Computed values

| Compound | Symmetry | System | Method | Density of states within about 0.2 eV of the Fermi level [states/eV per atom] |
|---|---|---|---|---|
| Ag1 As2 Au1 Ca2 (11-20) surface | P-6m2 | thickness t = 6.6 Å | LDA | 0.139 |